r2SCAN+rVV10 with HSE06 band edges predicts that Cu2CdSiS4 (110) on a RbTbS2 (10-11) substrate (remark: 4f levels left out) has a VBM of Cu2CdSiS4 relative to RbTbS2 of 0.503 eV and a CBM of Cu2CdSiS4 relative to RbTbS2 of -0.264 eV.
r2SCAN+rVV10 with HSE06 band edges gives NaF (100) on a hexagonal MoS2 (0001) substrate a VBM of NaF relative to MoS2 of -2.74 eV and a CBM of NaF relative to MoS2 of 4.65 eV.